At the RPBE level, Zr2CrN in No. 194 (remark: doubtful: it includes the strain energy of another functional's geometry) shows an E_form of -0.63 eV atom⁻¹.
According to PBE, V3Rh2PtGa3 in P-62m has an E_form of -0.41 eV atom⁻¹.
According to MACE-MPA-0 (machine-learned potential), MgSnS2 in No. 129 (remark: doubtful: it includes the strain energy of another functional's geometry) has an E_form of -0.72 eV atom⁻¹.
According to SevenNet-0 (machine-learned potential), TaNbP2 in No. 44 has an E_form of -0.93 eV atom⁻¹.